| Compound | Symmetry | Method | Remark | Formation enthalpy [eV atom⁻¹] |
|---|---|---|---|---|
| Pt3Rh | Pmmm | AM05 | - | 0.0 |
| Bi2Os | Pnnm | LDA | doubtful: it includes the strain energy of another functional's geometry | 0.4 |
| In3LiP2Se2 | P-4m2 | OFR2 | - | -0.6 |
| Sn4Ga2Pt2SrBa | Amm2 | rSCAN | doubtful: it includes the strain energy of another functional's geometry | -0.7 |